Simulation summary

formula  space group  system  method  remark  result
KAg2FeV2O8  P-3  -  r2SCAN+U  without LO-TO splitting  top optical phonon 934 cm⁻¹
tetragonal ordered BeSn<sub>0.5</sub>Ge<sub>0.5</sub>P<sub>2</sub>  I-4  CB electrons  r2SCAN + spin-orbit coupling  -  highest power factor over relaxation time (300 K) 7.9 ×10¹⁰ W/(m K² s); highest power factor over relaxation time (600 K) 32 ×10¹⁰ W/(m K² s); highest power factor over relaxation time (900 K) 68 ×10¹⁰ W/(m K² s)
YIr2Si2  I4/mmm  -  PBEsol + spin-orbit coupling  -  resistivity at 300 K (a) 27 μΩ cm; resistivity at 300 K (c) 12 μΩ cm
rhombohedral Tl<sub>2</sub>Ti(IO<sub>3</sub>)<sub>6</sub>  R-3  -  r²SCAN  -  static permittivity 20.9